compound  space group  system  method  computed band-gap energy [eV]  lab value
NbNi2  I4/mmm  (001) surface, 7.8 Å film  LDA  0.00  -
InSn3Se4  P4/mmm  (110) surface, 5.9 Å film  HSE06  0.00  -
Ag2SrGeS4  Pmn21  (010) face, 13.0 Å thick film  PBEsol  1.58  bulk Ag2SrGeS4 (tetragonal): band gap = 1.73 eV
Al3Pt  Pnma  (010) face, 11.5 Å thick film  HSE12s  0.00  -
VReMoO8  P3m1  -  rev-vdW-DF2  0.00  -
Cd2MgS2Te  P3m1  (11-20) face, 10.6 Å thick film  PBEsol+D3  1.43  -
Fr2MgF4  I4/mmm  -  HSE06  7.37  -
Al2AsSb  R-3m  (010) face, 7.6 Å thick film  HSE06  0.00  -
ScLuS2Br2  Pmm2  -  rev-vdW-DF2  2.08  -
Cd4Mg2Te3Se3  P1  -  TASK  2.53  -
La6CoSn2  P-62m  -  HSE06  0.00  -
SrMg2F6  P-31m  (11-20) surface, 10.5 Å film  GAM  6.10  -